* MgCl2(10-14), ligand transfer Cl* + Sn(acac)2 → acac* + SnCl(acac), which hands acac to a top Mg atom (originally bonded to 5 Cl), 1.56 nm² cell: r²SCAN+rVV10 bond length of the newly formed O–Mg bond in the product state 1.97 Å